Formula; Space group; System; Functional; Remark; Result
gaseous WOCl3(thf); -; name: trichlorooxo(tetrahydrofuran)tungsten; ωB97M-V//ωB97X-D3(BJ); not checked against measurements; first adiabatic ionization energy 7.61 eV
H-containing O vacancy near the interface of Al2O3 on an As-terminated In0.5Ga0.5As(001) surface; -; a-Al2O3, 1.0 Å from interface 1 = upper As-terminated In0.5Ga0.5As(001) surface in contact with Al2O3; HSE06; "one site in one model; the glass itself may hold the carrier; this method missed its lab check"; defect transition level (+1/-1) above E_V of In0.5Ga0.5As 0.47 eV
reaction cyclo[C(CH3)CH2CH2CHCH]* → MeCpH* + H* on Si-terminated ZrSi2(021) (axes c < a < b); -; MeCpH: 1-methylcyclopentadiene; rev-vdW-DF2; this method missed its lab check; energy barrier for the surface reaction from the adsorbed initial state 1.16 eV
SiH2I on Si-terminated Mo3Si(110) with 5.9 I atoms per nm² preadsorbed; -; supercell area of 1.35 nm²; RPBE//rev-vdW-DF2; the same calculation in rev-vdW-DF2 missed its lab check on clean surfaces; formation energy taking SiH4(g), HI(g) and H2(g) as reference states 0.78 eV
low-density a-InGaZnO4 (ρ = 5.53 g/cm³); -; "Ga atom (bonded to 4 O; 3.05 Å from the defect) at an O vacancy with one H 4.3 Å away (charge +1; as H on metal; the missing O was bonded to 3 Ga and 1 Zn; the metals nearest to the vacant site are Ga at 2.1 Å, Zn at 2.2 Å, Ga at 2.4 Å, Ga at 2.5 Å and Ga at 3.1 Å)"; r²SCAN; "such values missed their lab check; a learned potential made the glass; the structure isn't a minimum in HSE06"; "C_Q (e²qQ/h) of ⁷¹Ga 14.5 MHz; asymmetry parameter of the nuclear quadrupole interaction 0.49"
In-Ga-Zn oxide (amorphous, 2:1:3 metal atomic ratio); -; "Zn atom (bonded to 3 O and 1 H; to 4 O without the defect; 1.80 Å from the defect) at an O vacancy holding one H (charge -1; as H on metal; the missing O was bonded to 2 In and 2 Zn; nearest metals Zn at 1.8 Å, Zn at 1.9 Å, In at 2.4 Å, In at 3.1 Å and Zn at 3.5 Å)"; r²SCAN; "such values missed their lab check; a learned potential made the glass; the structure isn't a minimum in HSE06; it may ionize in a larger cell; metals trap two of the electrons, and in HSE06 such forms are almost never as stable as charge +1"; "⁶⁷Zn NMR quadrupolar coupling parameter C_Q 21.1 MHz; asymmetry parameter of the nuclear quadrupole interaction 0.16"
In-Ga-Zn oxide (amorphous, 4:1:1 metal atomic ratio); -; "Ga atom (bonded to 4 O; 3.79 Å from the defect) at an O vacancy with one H 4.0 Å away (charge -1; as H on metal; the missing O was bonded to 4 In; the metals nearest to the vacant site are In at 1.7 Å, In at 1.9 Å, In at 2.0 Å, Zn at 3.7 Å and Ga at 3.8 Å)"; r²SCAN; "such values missed their lab check; a learned potential made the glass; metals trap two of the electrons, and in HSE06 such forms are almost never as stable as charge +1"; "C_Q (e²qQ/h) of ⁷¹Ga 11.2 MHz; asymmetry parameter of the nuclear quadrupole interaction 0.40"
amorphous GaZnO_x (Ga/Zn = 1/1); -; "Zn atom (with a share of the trapped electrons; neighbours O at 1.90, 2.03 and 2.11 Å; nearest metal Ga at 2.43 Å; 2.58 Å from the defect) at an O vacancy holding one H (charge -1; as H on metal; the missing O was bonded to 1 Ga and 3 Zn; nearest metals Zn at 1.7 Å, Zn at 1.9 Å, Ga at 2.2 Å, Zn at 2.6 Å and Ga at 3.2 Å)"; r2SCAN ΔSCF; "not checked against measurements; a learned potential made the glass; metals trap two of the electrons; without the cell's charged background, about 0.2 eV higher per unit of positive charge"; Zn 2p core-level binding energy shift relative to the Zn average in the defect-free film 0.07 eV
ScAl7N8; Cm; Ca substituting for Al, ordered compound, not a random alloy, Wyckoff site 2a, 4 × N at d_avg = 1.91 Å; r2SCAN with HSE06 band edges + a polaron self-interaction correction; "such peaks were too low in GaN; this method missed its lab check on levels"; luminescence peak if a centre of charge 0 captures an electron radiatively 3.30 eV
atomic H adsorbed on Ru(0001) precovered with 1.3 hfac per nm²; -; 1.59 nm² cell, hfac: hexafluoroacetylacetonate; optB88-vdW//rev-vdW-DF2; "the same calculation in rev-vdW-DF2 missed its lab check on clean surfaces; the clean surface's cell may differ in width"; change in adsorbate binding energy from the clean surface (positive = weakened, negative = strengthened) 0.00 eV
MgZnSe2; P-4m2; Na substituting for Mg, atomically ordered alloy; r2SCAN+rVV10 with HSE06 band edges + a polaron self-interaction correction; "the host's gap may be too narrow; this method missed its lab check"; "charge-state transition level (0/-1) referenced to the VBM 0.74 eV; charge-state transition level (0/-1) under the CBM 2.20 eV"
amorphous InGaO_x (In/Ga = 2/1); -; "O atom (bonded to 1 In and 2 Ga; 3.23 Å from the defect) at interstitial H (charge +1; as a hydroxyl; nearest metals Ga at 2.5 Å, In at 2.7 Å, In at 2.8 Å, Ga at 3.1 Å and In at 3.1 Å)"; LAK on r2SCAN geometries; "such values missed their lab check; a learned potential made the glass; includes a lasting rearrangement of the glass"; ¹⁷O quadrupolar coupling constant C_Q 4.67 MHz
cubic diamond (C); -; divacancy (V(C)–V(C)), M_tot = 0 μ_B at q = +2, M_tot = 1 μ_B at q = +1; HISS; such values missed their lab check; "energy released on relaxing charge state +2 from the equilibrium geometry of charge state +1 to its own 0.13 eV; S (q = +2, from the q = +1 geometry) 1.7; accepting-mode phonon energy ħΩ for charge state +2, along the +2/+1 configuration coordinate 76 meV; energy released on relaxing charge state +1 from the equilibrium geometry of charge state +2 to its own 0.13 eV; S (q = +1, from the q = +2 geometry) 1.7; accepting-mode phonon energy ħΩ for charge state +1, along the +2/+1 configuration coordinate 79 meV"
4H-SiC; P6_3mc; S–C complex (S(C)–C(i)), C(h) site, total magnetization 1 μ_B (q = +1) and 0 μ_B (q = 0), metastable structure at q = 0; HSE06; "from an extrapolated curve; such barriers missed their lab check, and real ones can be far lower"; height of the crossing point above the initial-state minimum in the configuration coordinate diagram, hole capture at q = 0 0.98 eV
cassiterite (SnO2); -; Au substituting for Sn, charge 0, spin 1/2, about C2h symmetry, nucleus: Au with 6 O at 2.01 to 2.20 Å, part of the defect and with the most spin; r2SCAN on HSE06 geometries; "transition-metal guests' couplings missed their lab check; the orbital term is left out, and may be large"; "A_iso(¹⁹⁷Au) -71.0 MHz; ¹⁹⁷Au hyperfine anisotropy parameter (A_∥ − a_iso)/2 18.4 MHz"
Al2Sc; Fd-3m; free-standing 1.16 nm thick (110) film, 9 atomic planes, both outermost planes Al, [1-10] transport at 300 K; r²SCAN; not checked against measurements; "G_ball/W 6.34 G₀/nm; ballistic Landauer conductance per cross-sectional area G/A 0.424 ×10¹⁵ S/m²; area-normalized ballistic conductance relative to bulk 0.780; CRTA conductivity divided by the bulk value at identical τ 0.699"